DFT results

crystal  space group  case  method  remark  result
La$_2$AlFeO$_6$  R$\bar{3}$m, #166  2:2 superlattice  vdW-DF2  -  density of states within about 0.4 eV of the Fermi energy 0.339 states/eV per atom; spin polarisation of the electronic states near the Fermi level -50.58 %; largest atomic spin magnetic moment 2.333 μ_B
SrMg$_2$Cu  Cmcm, #63  -  vdW-DF-cx  -  density of states within about 0.4 eV of the Fermi energy 0.558 states/eV per atom
ordered ZrTaSe0.5S0.5Te3  P3m1  2 + 2 superlattice  r2SCAN+D3(BJ)  -  density of states within about 0.4 eV of the Fermi energy 0.417 states/eV per atom
AgInTe$_2$  Pmn2$_1$, #31  -  SOGGA  -  density of states within about 0.4 eV of the Fermi energy 0.118 states/eV per atom
CoVSe3  P21/m  -  WC  -  density of states within about 0.4 eV of the Fermi energy 0.662 states/eV per atom
TaVIr$_2$  P4/mmm, #123  1:1 superlattice  GGA-PBEsol  -  density of states within about 0.4 eV of the Fermi energy 0.849 states/eV per atom
Y$_2$CdZn  Pmma, #51  -  GGA-PBEsol  -  density of states within about 0.4 eV of the Fermi energy 0.917 states/eV per atom
Hf$_2$GaB  R3m, #160  -  r²SCAN  -  density of states within about 0.4 eV of the Fermi energy 0.676 states/eV per atom
Ti$_4$CrWAl$_2$Ga$_2$  P2/m, #10  2:2 superlattice  GGA-PBEsol  -  density of states within about 0.4 eV of the Fermi energy 0.711 states/eV per atom; spin polarisation of the electronic states near the Fermi level -16.01 %; largest atomic spin magnetic moment 2.670 μ_B
Ir$_3$Si$_2$  P$\bar{3}$m1, #164  -  r2SCAN-L  -  density of states within about 0.4 eV of the Fermi energy 0.214 states/eV per atom
Zr2Sn2S5Se2Te  P3m1  2 + 2 superlattice  r2SCAN+D3(BJ)  -  density of states within about 0.4 eV of the Fermi energy 0.157 states/eV per atom
TaMnNi$_2$  I4/mmm, #139  -  PBEsol+SOC  -  density of states within about 0.4 eV of the Fermi energy 0.806 states/eV per atom; largest atomic spin magnetic moment 2.231 μ_B; largest absolute orbital contribution to an atom's magnetic moment 0.025 μ_B
CdCoNiIn  F-43m  -  GGA-PBEsol  not the ground state  density of states within about 0.4 eV of the Fermi energy 0.801 states/eV per atom; spin polarisation of the electronic states near the Fermi level -22.71 %; largest atomic spin magnetic moment 0.605 μ_B
AgAuIn$_4$  P4/mbm, #127  2:2 superlattice  GGA-PBEsol  doubtful  density of states within about 0.4 eV of the Fermi energy 0.342 states/eV per atom
NbIrSi  Pnma, #62  -  r2SCAN+rVV10+SOC  -  density of states within about 0.4 eV of the Fermi energy 0.339 states/eV per atom
SrHgBi  P6$_3$mc, #186  -  LDA  -  density of states within about 0.4 eV of the Fermi energy 0.478 states/eV per atom
CuRuAl$_2$  P4/mmm, #123  4:4 superlattice  HSE06  -  density of states within about 0.4 eV of the Fermi energy 0.294 states/eV per atom
SrCaGe2N2  P4mm  1 + 1 superlattice  r²SCAN  -  density of states within about 0.4 eV of the Fermi energy 0.172 states/eV per atom; Hill shear modulus 44.14 GPa; Young's modulus (Voigt–Reuss–Hill average) 111.5 GPa; Voigt-Reuss-Hill Poisson ratio ν$_{VRH}$ 0.263; v$_L$ (polycrystal) 5.335 km s⁻¹; aggregate shear-wave velocity V$_S$ 3.025 km s⁻¹
FeRuN$_4$  P2/m, #10  1:1 superlattice  HSE06  -  density of states within about 0.4 eV of the Fermi energy 0.225 states/eV per atom; maximum zone-centre phonon frequency ω$_{max}$ of the modelled cell 1164 cm^-1
Ti$_3$Pb  Pm$\bar{3}$n, #223  -  rMS-RPBEl  doubtful: the cells may be in different spin or electronic states, so their differences needn't come from the stated change  density of states within about 0.4 eV of the Fermi energy 1.222 states/eV per atom
AgHgAl2O4  P-6m2  -  LDA  -  density of states within about 0.4 eV of the Fermi energy 0.315 states/eV per atom
IrPtAl2  P-3m1  3 + 3 superlattice  LDA  -  density of states within about 0.4 eV of the Fermi energy 0.319 states/eV per atom
Ti4Ni3Pt3  C2/m  2 + 2 superlattice  HSE06  -  density of states within about 0.4 eV of the Fermi energy 0.381 states/eV per atom
CsCl-type MgY  -  -  r²SCAN  -  density of states within about 0.4 eV of the Fermi energy 0.995 states/eV per atom
OsRuN$_4$  P2/m, #10  1:1 superlattice  r²SCAN  -  density of states within about 0.4 eV of the Fermi energy 0.389 states/eV per atom; Hill shear modulus 211.1 GPa; Young's modulus (Voigt–Reuss–Hill average) 527.3 GPa; Voigt-Reuss-Hill Poisson ratio ν$_{VRH}$ 0.249; v$_L$ (polycrystal) 7.693 km s⁻¹; aggregate shear-wave velocity V$_S$ 4.447 km s⁻¹
Co$_3$Ru$_3$Al$_5$Ge  Cmm2, #35  1:1 superlattice  v2-sregTM  -  density of states within about 0.4 eV of the Fermi energy 0.469 states/eV per atom
BaTaO$_3$  Pm$\bar{3}$m, #221  -  rSCAN  -  density of states within about 0.4 eV of the Fermi energy 0.235 states/eV per atom
NbC  P$\bar{6}$m2, #187  -  LDA  -  density of states within about 0.4 eV of the Fermi energy 0.760 states/eV per atom
Ta4Al3Si3  P2/m  1 + 1 superlattice  AM05  -  density of states within about 0.4 eV of the Fermi energy 0.455 states/eV per atom
YLuTa$_2$N$_4$  P$\bar{3}$m1, #164  1:1 superlattice  TM  -  density of states within about 0.4 eV of the Fermi energy 0.043 states/eV per atom
WNbS$_4$  P$\bar{6}$m2, #187  -  GGA-PBEsol  -  density of states within about 0.4 eV of the Fermi energy 0.378 states/eV per atom
TiCr2  Fd-3m  -  r²SCAN  -  density of states within about 0.4 eV of the Fermi energy 0.583 states/eV per atom; Hill shear modulus 79.30 GPa; Young's modulus (Voigt–Reuss–Hill average) 211.6 GPa; elastic constant C$_{11}$ 304.2 GPa; elastic constant C$_{12}$ 166.9 GPa; elastic constant C$_{44}$ 87.30 GPa